First-principles data

PtBe5 (space group F-43m) (compare: elements) was studied in PBEsol, where its V_PBEsol equals 8.73 Å³/atom and its energy of formation ΔEf (GGA-PBEsol) equals -0.476 eV per atom.